First-principles data

cubic CaO4Y2 [Fd-3m], vanadium at the yttrium position, 1 out of 16
functional: r2SCAN meta-GGA
lattice constant a: 9.545 Å
mean distance from the doped site to its 6 nearest neighbours: 2.096 Å
change in volume per atom: -1.724 %

tetragonal Co3NiSi4 [P4/mmm]
functional: WC
density of states within about 0.4 eV of the Fermi level: 0.677 states/eV per atom
spin polarisation near the Fermi level: -15.56 %
largest spin moment on one atom: 0.343 μB